Calculated properties

| compound | space group | method | density [g/cm³] | energy above competing phases [meV/atom] | cohesive energy [eV/atom] | states at Fermi level [per eV per atom] |
|---|---|---|---|---|---|---|
| NbAuAl2 | P4/mmm | r2SCAN meta-GGA | 8.88 | 39 | 4.70 | 0.30 |
| CuSiAsTe | R3m | r²SCAN+rVV10 | 5.28 | 96 | 3.64 | 0.24 |